rhombohedral La1 P1 S1 Zn1 [R-3m] was studied in HSE, where its theoretical lowest direct bandgap equals 0.953 eV and its harmonic average of the effective mass of holes over crystal directions equals 0.418 mₑ.
monoclinic B1 Ba1 Na1 O3 [C2/m] was studied in B1WC, where its theoretical E$_{g}$ equals 5.33 eV.